Calculated properties

1. Sn(NMe2)4 adsorbed on hydroxylated wurtzite ZnO(0001), with 5.6 bridging OH per nm², coverage 0.92 per nm², intact: r2SCAN+rVV10 (remark: the slab has an unscreened polarization field; a bond of the surface opens) substrate deformation energy E$_{def}$,sub 1.71 eV, energy cost of distorting the adsorbate from its free geometry to its adsorbed geometry 1.40 eV, interaction term of the adsorption energy, with adsorbate and surface in their deformed geometries -5.97 eV, nonlocal correlation contribution to the adsorption energy (dispersion) -1.01 eV
2. H2 adsorbed on a free monolayer of WS2, coverage 0.72 per nm², intact: r2SCAN+rVV10 substrate deformation energy E$_{def}$,sub 0.00 eV, energy cost of distorting the adsorbate from its free geometry to its adsorbed geometry 0.00 eV, interaction term of the adsorption energy, with adsorbate and surface in their deformed geometries -0.03 eV, nonlocal correlation contribution to the adsorption energy (dispersion) -0.03 eV, ZPE change on adsorption 0.02 eV, highest harmonic wavenumber of the adsorbate 4407 cm⁻¹
3. XeF$_{2}$ on bare tetragonal rutile TiO$_{2}$(110), coverage 0.87 per nm², intact: r2SCAN+rVV10 (remark: at best metastable, as a reacted form is lower in r2SCAN+rVV10) substrate deformation energy E$_{def}$,sub 0.16 eV, energy cost of distorting the adsorbate from its free geometry to its adsorbed geometry 0.08 eV, interaction term of the adsorption energy, with adsorbate and surface in their deformed geometries -1.20 eV, nonlocal correlation contribution to the adsorption energy (dispersion) -0.26 eV, ZPE change on adsorption 0.02 eV, highest harmonic wavenumber of the adsorbate 564 cm⁻¹
4. MoO$_{2}$Cl$_{2}$ on an a-Ta$_{2}$O$_{5}$ surface with an OH density of 4.7 nm⁻², coverage 0.79 per nm², intact: r2SCAN+rVV10 (remark: distant slab atoms move, so it may depend on the cell's size; one small patch, and a learned potential made the glass; the surface is metastable, as it has a lower form) substrate deformation energy E$_{def}$,sub 2.06 eV, energy cost of distorting the adsorbate from its free geometry to its adsorbed geometry 2.44 eV, interaction term of the adsorption energy, with adsorbate and surface in their deformed geometries -6.09 eV, nonlocal correlation contribution to the adsorption energy (dispersion) -0.48 eV, ZPE change on adsorption 0.04 eV, highest harmonic wavenumber of the adsorbate 1035 cm⁻¹
5. Ti(NMe2)4 adsorbed on bare GaN(10-10), coverage 1.01 per nm², intact: r2SCAN+rVV10 (remark: partly dissociated, with a bond stretched by over 18%) substrate deformation energy E$_{def}$,sub 0.90 eV, energy cost of distorting the adsorbate from its free geometry to its adsorbed geometry 3.45 eV, interaction term of the adsorption energy, with adsorbate and surface in their deformed geometries -8.42 eV, nonlocal correlation contribution to the adsorption energy (dispersion) -1.09 eV
6. adsorbed HBr on bare Ru(10$\bar{1}$0), coverage 1.09 per nm², intact: r2SCAN+rVV10 (remark: at best metastable, as a reacted form is lower in r2SCAN+rVV10) substrate deformation energy E$_{def}$,sub 0.02 eV, energy cost of distorting the adsorbate from its free geometry to its adsorbed geometry 0.01 eV, interaction term of the adsorption energy, with adsorbate and surface in their deformed geometries -0.85 eV, nonlocal correlation contribution to the adsorption energy (dispersion) -0.25 eV, ZPE change on adsorption 0.03 eV, highest harmonic wavenumber of the adsorbate 2275 cm⁻¹
7. Si$_{2}$Cl$_{6}$ adsorbed on bare hexagonal La$_{2}$O$_{3}$(0001), coverage 0.83 per nm², intact: r2SCAN+rVV10 (remark: at best metastable, as a reacted form is lower in r2SCAN+rVV10) substrate deformation energy E$_{def}$,sub 1.10 eV, energy cost of distorting the adsorbate from its free geometry to its adsorbed geometry 2.67 eV, interaction term of the adsorption energy, with adsorbate and surface in their deformed geometries -5.92 eV, nonlocal correlation contribution to the adsorption energy (dispersion) -0.52 eV
8. EtSH adsorbed on 4H-SiC(000-1), with one H on each top C atom, coverage 1.02 per nm², intact: r2SCAN+rVV10 substrate deformation energy E$_{def}$,sub 0.00 eV, energy cost of distorting the adsorbate from its free geometry to its adsorbed geometry 0.00 eV, interaction term of the adsorption energy, with adsorbate and surface in their deformed geometries -0.30 eV, nonlocal correlation contribution to the adsorption energy (dispersion) -0.22 eV
9. SiH3(NMe2) on the adsorbate-free Cu(110) surface, coverage 0.93 per nm², intact: r2SCAN+rVV10 (remark: at best metastable, as a reacted form is lower in r2SCAN+rVV10) substrate deformation energy E$_{def}$,sub 0.14 eV, energy cost of distorting the adsorbate from its free geometry to its adsorbed geometry 3.37 eV, interaction term of the adsorption energy, with adsorbate and surface in their deformed geometries -5.22 eV, nonlocal correlation contribution to the adsorption energy (dispersion) -0.54 eV
10. Hf(NMe2)4 adsorbed on a free monolayer of MoSe2, coverage 0.66 per nm², intact: r2SCAN+rVV10 substrate deformation energy E$_{def}$,sub 0.00 eV, energy cost of distorting the adsorbate from its free geometry to its adsorbed geometry 0.12 eV, interaction term of the adsorption energy, with adsorbate and surface in their deformed geometries -0.83 eV, nonlocal correlation contribution to the adsorption energy (dispersion) -0.64 eV
11. NH2 adsorbed on AlN(10-10), with one F on each top Al and one H on each top N, coverage 1.08 per nm², intact: r2SCAN+rVV10 substrate deformation energy E$_{def}$,sub 0.06 eV, energy cost of distorting the adsorbate from its free geometry to its adsorbed geometry 0.02 eV, interaction term of the adsorption energy, with adsorbate and surface in their deformed geometries -0.66 eV, nonlocal correlation contribution to the adsorption energy (dispersion) -0.11 eV, ZPE change on adsorption 0.07 eV, highest harmonic wavenumber of the adsorbate 3493 cm⁻¹
12. NF3 adsorbed on bare β-Si3N4(0001), coverage 0.67 per nm², intact: r2SCAN+rVV10 (remark: the surface is metastable, as it has a lower form; at best metastable, as a reacted form is lower in r2SCAN+rVV10) substrate deformation energy E$_{def}$,sub 0.07 eV, energy cost of distorting the adsorbate from its free geometry to its adsorbed geometry 0.08 eV, interaction term of the adsorption energy, with adsorbate and surface in their deformed geometries -0.81 eV, nonlocal correlation contribution to the adsorption energy (dispersion) -0.20 eV, ZPE change on adsorption 0.06 eV, highest harmonic wavenumber of the adsorbate 1092 cm⁻¹
13. SiH2(NEt2)2 adsorbed on Si(100)-(2×1), with one NH2 and one H on each dimer, and every NH2 on the same side of the row, coverage 0.42 per nm², intact: r2SCAN+rVV10 substrate deformation energy E$_{def}$,sub 0.02 eV, energy cost of distorting the adsorbate from its free geometry to its adsorbed geometry 0.02 eV, interaction term of the adsorption energy, with adsorbate and surface in their deformed geometries -0.69 eV, nonlocal correlation contribution to the adsorption energy (dispersion) -0.48 eV
14. Sc(MeCp)3 adsorbed on α-cristobalite SiO2(101) with 4.9 single silanols per nm², coverage 0.61 per nm², intact: r2SCAN+rVV10 (remark: partly dissociated, with a bond stretched by over 18%) substrate deformation energy E$_{def}$,sub 0.32 eV, energy cost of distorting the adsorbate from its free geometry to its adsorbed geometry 0.74 eV, interaction term of the adsorption energy, with adsorbate and surface in their deformed geometries -2.27 eV
15. clean monoclinic ZrO$_{2}$($\bar{1}$11) substrate after WOCl$_{4}$ adsorption, coverage 0.75 per nm², intact: r2SCAN+rVV10 (remark: partly dissociated, with a bond stretched by over 18%) substrate deformation energy E$_{def}$,sub 1.73 eV, energy cost of distorting the adsorbate from its free geometry to its adsorbed geometry 2.51 eV, interaction term of the adsorption energy, with adsorbate and surface in their deformed geometries -7.37 eV, nonlocal correlation contribution to the adsorption energy (dispersion) -0.58 eV, ZPE change on adsorption 0.02 eV, highest harmonic wavenumber of the adsorbate 1011 cm⁻¹
16. GaMe3 adsorbed on Ge(111), with one H on each top Ge atom, coverage 0.80 per nm², intact: r2SCAN+rVV10 substrate deformation energy E$_{def}$,sub 0.01 eV, energy cost of distorting the adsorbate from its free geometry to its adsorbed geometry 0.03 eV, interaction term of the adsorption energy, with adsorbate and surface in their deformed geometries -0.45 eV, nonlocal correlation contribution to the adsorption energy (dispersion) -0.25 eV
17. hexafluoroacetylacetone (enol) adsorbed on hydroxylated rutile SnO2(110), with 4.7 terminal OH and 4.7 bridging OH per nm², coverage 0.78 per nm², intact: r2SCAN+rVV10 substrate deformation energy E$_{def}$,sub 0.10 eV, energy cost of distorting the adsorbate from its free geometry to its adsorbed geometry 0.03 eV, interaction term of the adsorption energy, with adsorbate and surface in their deformed geometries -0.99 eV, nonlocal correlation contribution to the adsorption energy (dispersion) -0.51 eV
18. ZrCl4 adsorbed on bare amorphous Al2O3, coverage 0.90 per nm², intact: r2SCAN+rVV10 (remark: one small patch, and a learned potential made the glass; at best metastable, as a reacted form is lower in r2SCAN+rVV10) substrate deformation energy E$_{def}$,sub 1.70 eV, energy cost of distorting the adsorbate from its free geometry to its adsorbed geometry 1.96 eV, interaction term of the adsorption energy, with adsorbate and surface in their deformed geometries -6.76 eV, nonlocal correlation contribution to the adsorption energy (dispersion) -0.43 eV, ZPE change on adsorption 0.04 eV, highest harmonic wavenumber of the adsorbate 403 cm⁻¹
19. Zr(NMe2)4 adsorbed on Si0.5Ge0.5(100)-(2×1), with one Cl on each dimer atom, coverage 0.82 per nm², intact: r2SCAN+rVV10 (remark: the gap nearly closes, so it's sensitive to the cell and method; one random arrangement of the alloy; at best metastable, as a reacted form is lower in r2SCAN+rVV10) substrate deformation energy E$_{def}$,sub 0.01 eV, energy cost of distorting the adsorbate from its free geometry to its adsorbed geometry 0.01 eV, interaction term of the adsorption energy, with adsorbate and surface in their deformed geometries -0.64 eV, nonlocal correlation contribution to the adsorption energy (dispersion) -0.47 eV
20. amorphous HfO$_{2}$ with 6.7 F per nm², with adsorbed HCOOH, coverage 0.84 per nm², intact: r2SCAN+rVV10 (remark: one small patch, and a learned potential made the glass; the surface is metastable, as it has a lower form; at best metastable, as a reacted form is lower in r2SCAN+rVV10; a bond of the surface opens) substrate deformation energy E$_{def}$,sub 0.96 eV, energy cost of distorting the adsorbate from its free geometry to its adsorbed geometry 0.28 eV, interaction term of the adsorption energy, with adsorbate and surface in their deformed geometries -2.82 eV, nonlocal correlation contribution to the adsorption energy (dispersion) -0.20 eV, ZPE change on adsorption 0.06 eV, highest harmonic wavenumber of the adsorbate 3127 cm⁻¹
21. C$_{2}$H$_{4}$ adsorption on clean Ia-3 Y$_{2}$O$_{3}$(111), coverage 0.52 per nm², intact: r2SCAN+rVV10 substrate deformation energy E$_{def}$,sub 0.02 eV, energy cost of distorting the adsorbate from its free geometry to its adsorbed geometry 0.01 eV, interaction term of the adsorption energy, with adsorbate and surface in their deformed geometries -0.65 eV, nonlocal correlation contribution to the adsorption energy (dispersion) -0.19 eV, ZPE change on adsorption 0.04 eV, highest harmonic wavenumber of the adsorbate 3207 cm⁻¹
22. H2 adsorbed on bare TiN(111), ending in Ti, coverage 1.08 per nm², intact: r2SCAN+rVV10 (remark: the slab's magnetism is unchecked; the slab's magnetism is probably much exaggerated; at best metastable, as a reacted form is lower in r2SCAN+rVV10) substrate deformation energy E$_{def}$,sub 0.01 eV, energy cost of distorting the adsorbate from its free geometry to its adsorbed geometry 0.20 eV, interaction term of the adsorption energy, with adsorbate and surface in their deformed geometries -0.71 eV, nonlocal correlation contribution to the adsorption energy (dispersion) -0.06 eV, ZPE change on adsorption 0.08 eV, highest harmonic wavenumber of the adsorbate 2560 cm⁻¹
23. TMCS adsorbed on a bare GaP(110) surface, coverage 0.80 per nm², intact: r2SCAN+rVV10 substrate deformation energy E$_{def}$,sub 0.07 eV, energy cost of distorting the adsorbate from its free geometry to its adsorbed geometry 0.08 eV, interaction term of the adsorption energy, with adsorbate and surface in their deformed geometries -0.81 eV, nonlocal correlation contribution to the adsorption energy (dispersion) -0.34 eV
24. MoCl$_{5}$/freestanding 1L-MoS$_{2}$ with V_S in the top S plane at a concentration of 1 per 16 sites of that plane, coverage 0.72 per nm², intact: r2SCAN+rVV10 (remark: the gap nearly closes, so it's sensitive to the cell and method; at best metastable, as a reacted form is lower in r2SCAN+rVV10) substrate deformation energy E$_{def}$,sub 0.00 eV, energy cost of distorting the adsorbate from its free geometry to its adsorbed geometry 0.01 eV, interaction term of the adsorption energy, with adsorbate and surface in their deformed geometries -0.60 eV, nonlocal correlation contribution to the adsorption energy (dispersion) -0.44 eV, ZPE change on adsorption 0.01 eV, highest harmonic wavenumber of the adsorbate 433 cm⁻¹